Computed values

We ran r²SCAN-D4/SMD//B3LYP-D4 on the ethylenediamine-assisted hydrolysis of the Si–Si bond in the silicon cluster model Si(SiH3)F2-SiH3 in aqueous solution (plus 3 explicit H2O, etchant conc. 1 M, proceeding associatively) (remark: this method missed its lab check) and found that its ΔG of the reactant complex vs. separated reactants (25 °C) is 22.2 kJ mol⁻¹, its ΔG‡(TS1) vs. separated reactants (Si–O formation + H transfer, 25 °C) is 19.8 kJ mol⁻¹, its G_rel of the 1st intermediate (adduct, T = 25 °C, referenced to separated reactants) is -35.8 kJ mol⁻¹, its relative free energy at 25 °C of the adduct formed as the second intermediate, with the sum of the isolated reactants set to zero is -17.3 kJ mol⁻¹, its Gibbs energy of the third transition state relative to the separated reactants (Si-Si breaks, 25 °C) is -0.5 kJ/mol and its free energy of the third intermediate, with the bond cleaved and a new group attached to the centre, with respect to the isolated reactants at 25 °C is -17.0 kJ mol⁻¹.
When the aqueous oxidation of the Si-C bond of Si(OH)3-CH2SiH3 (a cluster model of SiC or SiCO) by H2O2 with F⁻ (3 additional explicit water molecules, 1 M preassociated etchant, stepwise oxidation) is calculated with r²SCAN-D4/SMD//B3LYP-D4 (remark: this method missed its lab check), the ΔG of the reactant complex vs. separated reactants (25 °C) is -4.7 kJ mol⁻¹, the relative Gibbs energy of the intermediate adduct (25 °C, separated reactants taken as zero) is 62.3 kJ mol⁻¹, the Gibbs energy of the second transition state relative to the separated reactants (C-O forms, Si-C breaks, O-O breaks and H transfer, 25 °C) is 101.9 kJ/mol and the G_rel of the product complex (25 °C, reference: infinitely separated reactants) is -307.7 kJ mol⁻¹.